Simulation summary

| Compound | Space group | Case | Theory | Remark | Result |
|---|---|---|---|---|---|
| Mg2Ga2Al3(100) | C2/m | film 9.5 angstroms in thickness | vdW-DF-cx | doubtful: it includes the strain energy of another functional's geometry | surface energy 0.90 J/m2 |
| B2 NiMn | - | - | HSE06 | - | density of states within about 0.4 eV of the Fermi level 0.130 states/eV per atom; spin polarisation near the Fermi level 98.39 %; largest spin moment on one atom 4.072 μB |
| potassium hexahydridosilicate(11-20) | P-3m1 | film 7.9 angstroms in thickness | HISS | - | electron affinity 2.10 eV |
| LaIr2Ga2(100) | P4/nmm | film 6.4 angstroms in thickness | BLYP | - | work function 3.41 eV |
| Pt2Pd8Bi | P-1 | neutral Pd vacancy (VPd) (site 3 of 4), 33-atom host supercell | r²SCAN | - | mean outward shift of the defect site's first shell of neighbours -0.045 Å; largest shift of a host atom 0.116 Å |
| In2GaP2Sb(010) | Cm | film 8.4 angstroms in thickness | r²SCAN | - | surface energy 0.55 J/m2 |
| NaBi3O4Br2(110) | Amm2 | film 3.9 angstroms in thickness | r²SCAN | - | calculated band gap 3.11 eV |
| La5YAs6(010) | C2/m | film 12.8 angstroms in thickness | HSE06 | - | electron affinity 3.30 eV |